Q: What does HSE06-D3(BJ)//r2SCAN+rVV10 give for the etch step (*O)3SiF + HF(g) + NH3(g) → (*O)2SiF2 + *OH + NH3(g) (HF breaking the Si-O back bond, with NH3 as the proton's relay) on SiO2 (amorphous, free surface OH: 1.4 nm⁻²) (site: Si, initial bonds: F 1.58 Å, O 1.62 Å, O 1.64 Å, O 1.66 Å, bond broken: 1.66 Å, cell area: 1.45 nm²) (remark: r2SCAN+rVV10 missed its lab check on barriers; a barrierless path may exist; a higher saddle may lie on the way; one patch of a glass that a learned potential made; one site of one small amorphous model; the saddle covers only a later part of the step; the surface is metastable, as it has a lower form)?
A: The activation barrier (from the start of the path) is -0.01 eV and the transition-state energy (relative to the separated reactants) is -1.48 eV.